hydroxylated monoclinic HfO2(-111), with 2.3 terminal OH and 2.3 bridging OH per nm², N atom (in C6H17HfN3; bonded to 2 C and Hf, and to Hf of the surface; N-C 1.38 to 1.47 Å, N-Hf 2.25 Å, N-surface Hf 2.39 Å) of the adsorbed product of the step O-Hf(NMe2)3* + O → O-Hf(NMe2)2(NMeCH2)* + OH (earlier: Hf(NMe2)4 binds at O-H and loses NMe2 as HNMe2), coverage 0.76 per nm² by HSE06 ΔSCF on r2SCAN+rVV10 geometries (remark: its lab check passed, but had no case like this; the product may have lower forms) → N 1s binding energy (referenced to the vacuum level of the adsorbate-free surface, calibrated to one measured line) 403.72 eV
bare (10-10) face of AlN, N atom (bonded to 2 C and Hf, and to Al of the surface; one of 3 alike) of intact adsorbed Hf(NMe2)4, adsorbate coverage of 0.59 per nm² by PBEsol ΔSCF on r2SCAN+rVV10 geometries (remark: its lab check passed, but had no case like this; partly dissociated, with a bond stretched by over 18%) → N 1s binding energy (referenced to the vacuum level of the adsorbate-free surface, calibrated to one measured line) 403.71 eV, ΔBE(N 1s) vs. the substrate peak 2.36 eV
Si0.5Ge0.5(100) surface with OH bound to the Si atom and H to the Ge atom of each dimer, on alternating sides of the row, N atom (in C8H26N4Sn; bonded to 2 C and Sn; accepting an H bond from O) of reacted Sn(NMe2)4 (turned into C8H26N4Sn (with H2 from the slab, on Ge)), adsorbate coverage of 0.82 per nm² by HSE06 ΔSCF on r2SCAN+rVV10 geometries (remark: its lab check passed, but had no case like this; one random arrangement of the alloy; other products may be lower) → N 1s binding energy (referenced to the vacuum level of the adsorbate-free surface, calibrated to one measured line) 402.98 eV
bare (10-10) face of GaN, surface N atom (bonded to H and 3 Ga; level with the adsorbate-free surface's top heavy atom) beside reacted hexafluoroacetylacetone (enol) (split into C5HF6O2 (on Ga and N) and H (on N)), adsorbate coverage of 1.01 per nm² by PBEsol ΔSCF on r2SCAN+rVV10 geometries (remark: its lab check passed, but had no case like this; other products may be lower) → N 1s binding energy (referenced to the vacuum level of the adsorbate-free surface, calibrated to one measured line) 403.20 eV, ΔBE(N 1s) vs. the substrate peak 1.12 eV
amorphous InGaZnO4 with 6.9 OH per nm², N atom (in C4H13N2OSn; bonded to 2 C and Sn) of the adsorbed product of the step O-Sn(NMe2)3* + H2O → O-Sn(NMe2)2(OH)* + HNMe2 (earlier: Sn(NMe2)4 binds at O-H and loses NMe2 as HNMe2), coverage 0.86 per nm² by HSE06 ΔSCF on r2SCAN+rVV10 geometries (remark: its lab check passed, but had no case like this; one small patch, and a learned potential made the glass; the surface is metastable, as it has a lower form; the product may have lower forms) → N 1s binding energy (referenced to the vacuum level of the adsorbate-free surface, calibrated to one measured line) 402.09 eV
surface of dried amorphous SiO2, with exposed Si atoms under strain and 1.4 free OH per square nanometre, N atom (bonded to 2 C and Si; one of 2 alike) of intact adsorbed SiH(NMe2)3, adsorbate coverage of 0.69 per nm² by HSE06 ΔSCF on r2SCAN+rVV10 geometries (remark: its lab check passed, but had no case like this; one small patch, and a learned potential made the glass; the surface is metastable, as it has a lower form; at best metastable, as a reacted form is lower) → N 1s binding energy (referenced to the vacuum level of the adsorbate-free surface, calibrated to one measured line) 404.78 eV
hydroxylated m-ZrO2(-111) slab with 4.5 bridge-bonded OH per nm² of surface, N atom (bonded to 2 C and Sn, and to Zr of the surface; one of 2 alike) of intact adsorbed Sn(NMe2)4, adsorbate coverage of 0.75 per nm² by PBEsol ΔSCF on r2SCAN+rVV10 geometries (remark: its lab check passed, but had no case like this; a bond of the surface opens) → N 1s binding energy (referenced to the vacuum level of the adsorbate-free surface, calibrated to one measured line) 403.05 eV
hydroxylated wurtzite ZnO(0001), with 5.6 bridging OH per nm², N atom (bonded to 2 C and Si, and to Zn of the surface; one of 2 alike) of intact adsorbed SiMe2(NMe2)2, coverage 0.92 per nm² by r2SCAN ΔSCF on r2SCAN+rVV10 geometries (remark: its lab check passed, but had no case like this; the slab has an unscreened polarization field; the slab's own field lowers the top's lines by roughly 0.2 eV against the substrate's; a bond of the surface opens) → N 1s binding energy (referenced to the vacuum level of the adsorbate-free surface, calibrated to one measured line) 402.30 eV
bare (100) face of TiN, N atom (in C6H18N3Zr; bonded to 2 C and Zr) of the adsorbed product of the step Zr(NMe2)4 → Zr(NMe2)3* + NMe2*, adsorbate coverage of 0.86 per nm² by RPBE ΔSCF on r2SCAN+rVV10 geometries (remark: its lab check passed, but had no case like this; the program warned about the relaxation's electronic state; the product may have lower forms; the hole is probably overscreened in this small cell) → N 1s binding energy (referenced to the Fermi level, calibrated to one measured line) 398.92 eV, ΔBE(N 1s) vs. the substrate peak 1.70 eV
β-Si3N4(0001) slab terminated by 6.0 NH2 and 6.0 NH per square nanometer of surface, N atom (in a molecule with no bond to the surface; bonded to 2 C and Ta; N-C 1.45 Å, N-Ta 2.04 Å; one of 4 alike) of intact adsorbed Ta(NMe2)5, adsorbate coverage of 0.67 per nm² by HSE06 ΔSCF on r2SCAN+rVV10 geometries (remark: its lab check passed, but had no case like this) → N 1s binding energy (referenced to the vacuum level of the adsorbate-free surface, calibrated to one measured line) 402.00 eV, ΔBE(N 1s) vs. the substrate peak 1.56 eV
bare NiSi(010), in the setting Pnma, whose b is the shortest axis, N atom (in C8H24N4Ta; bonded to 2 C and Ta, and to Si of the surface) of reacted Ta(NMe2)5 (split into C8H24N4Ta (on Ni and Si) and C2H6N (on Ni and Si)), coverage 0.44 per nm² by RPBE ΔSCF on r2SCAN+rVV10 geometries (remark: its lab check passed, but had no case like this; the thin slab distorts; the surface is metastable, as it has a lower form; other products may be lower) → N 1s binding energy (referenced to the Fermi level, calibrated to one measured line) 399.70 eV
adsorbate-free Ge(100) with buckled Ge-Ge dimers in a p(2×2) arrangement, N atom (bonded to 2 C and Ti, and to Ge of the surface; one of 2 alike) of intact adsorbed Ti(NMe2)4, adsorbate coverage of 0.78 per nm² by HSE06 ΔSCF on r2SCAN+rVV10 geometries (remark: its lab check passed, but had no case like this) → N 1s binding energy (referenced to the vacuum level of the adsorbate-free surface, calibrated to one measured line) 403.68 eV
hydroxylated hexagonal La2O3(0001), with 10.0 OH per nm², N atom (in C6H19N3OTa; bonded to 2 C and Ta) of the adsorbed product of the step O-Ta(NMe2)4* + H2O → O-Ta(NMe2)3(OH)* + HNMe2 (earlier: Ta(NMe2)5 binds at O-H and loses NMe2 as HNMe2), coverage 0.83 per nm² by r2SCAN ΔSCF on r2SCAN+rVV10 geometries (remark: its lab check passed, but had no case like this; one of several forms of this termination; the surface is metastable, as it has a lower form; the product may have lower forms; a little less sure, as it converged slowly) → N 1s binding energy (referenced to the vacuum level of the adsorbate-free surface, calibrated to one measured line) 400.87 eV
OH-terminated amorphous Al2O3 (7.2 OH nm⁻²), N atom (bonded to 2 C and W; accepting an H bond from O) of intact adsorbed W(NtBu)2(NMe2)2, adsorbate coverage of 0.45 per nm² by HSE06 ΔSCF on r2SCAN+rVV10 geometries (remark: its lab check passed, but had no case like this; one small patch, and a learned potential made the glass; the surface is metastable, as it has a lower form; at best metastable, as a reacted form is lower) → N 1s binding energy (referenced to the vacuum level of the adsorbate-free surface, calibrated to one measured line) 402.86 eV
a-HfO2/a-In2O3 stack, added N atom (bonded to 1 O at 1.46 Å, 1 In at 2.08 Å and 2 Hf at 2.16 to 2.52 Å; 0.4 Å into the amorphous In2O3 from the interface) at an O vacancy with 2 N in place of 2 O beside it (charge +2; 0.6 Å into the amorphous In2O3 from the interface) in a stack by PBEsol ΔSCF on HSE06 geometries (remark: atoms' shifts narrowly missed their lab check; one small model of the interface; includes a wider rearrangement of the stack) → N 1s BE vs. amorphous In2O3 VBM (calibrated to one measured line) 396.78 eV
TiN(111)–orthorhombic Hf0.5Zr0.5O2–TiN(111) sandwich structure with its oxygen content raised by 5.6 atoms/nm², N atom (bonded to 1 Si at 1.86 Å and 5 Ti at 2.10 to 2.45 Å; bonded to the added Si; 0.9 Å into the electrode from the electrode's outer plane that the polarization points towards) at Si on Ti's site (in the electrode's outer plane that the polarization points towards) in a stack by PBEsol ΔSCF on r2SCAN geometries (remark: atoms' shifts narrowly missed their lab check; one small model of the interface; the oxide has a head-to-head domain wall) → N 1s BE (vs. E_F, calibrated to one measured line) 397.73 eV, N 1s XPS peak shift on the binding-energy scale, measured from the mean position inside the defect-free electrode 0.49 eV, nitrogen 1s chemical shift excluding final-state screening, referred to the average photoemission line inside the electrode when the defect is not present 0.26 eV, final-state contribution to the N 1s core-level shift relative to the mean line inside the electrode without the defect 0.23 eV